Computed values

formula & symmetry & method & remark & enthalpy of mixing ΔH_mix from the I4/mmm end members W2Mo3 and Nb2Mo3 [meV/atom] \\
\hline
Nb-W-Mo compound Nb3WMo6 & Amm2 & optB86b-vdW & doubtful: it includes the strain energy of another functional's geometry & -13.29 \\